hexagonal ZrO [P-62m]
functional: PBEsol
rise of pressure for each kelvin at fixed volume and 300 K by PBEsol: 4.06 MPa/K
absolute value of the mean linear thermal expansion at 300 K by PBEsol: 6.5 10⁻⁶/K

fluorite-type NbH2 [Fm-3m]
functional: PBEsol
rise of pressure for each kelvin at fixed volume and 300 K by PBEsol: 2.60 MPa/K
absolute value of the mean linear thermal expansion at 300 K by PBEsol: 4.9 10⁻⁶/K

HgNZr2 [P63/mmc, hexagonal]
functional: PBEsol
rise of pressure for each kelvin at fixed volume and 300 K by PBEsol: 3.33 MPa/K
absolute value of the mean linear thermal expansion at 300 K by PBEsol: 7.6 10⁻⁶/K

ScHf3B2N3 [P3m1]
functional: PBEsol
rise of pressure for each kelvin at fixed volume and 300 K by PBEsol: 4.61 MPa/K
absolute value of the mean linear thermal expansion at 300 K by PBEsol: 6.1 10⁻⁶/K

OOsPTb [P4/nmm, tetragonal]
functional: PBEsol
rise of pressure for each kelvin at fixed volume and 300 K by PBEsol: 2.58 MPa/K
absolute value of the mean linear thermal expansion at 300 K by PBEsol: 7.1 10⁻⁶/K

C2CeRu [Cmcm, orthorhombic]
functional: PBEsol
rise of pressure for each kelvin at fixed volume and 300 K by PBEsol: 3.35 MPa/K

B2Pa [P6/mmm, hexagonal]
functional: PBEsol
rise of pressure for each kelvin at fixed volume and 300 K by PBEsol: 3.21 MPa/K
absolute value of the mean linear thermal expansion at 300 K by PBEsol: 5.4 10⁻⁶/K

B6Rb [Pm-3m, cubic]
functional: PBEsol
rise of pressure for each kelvin at fixed volume and 300 K by PBEsol: 2.08 MPa/K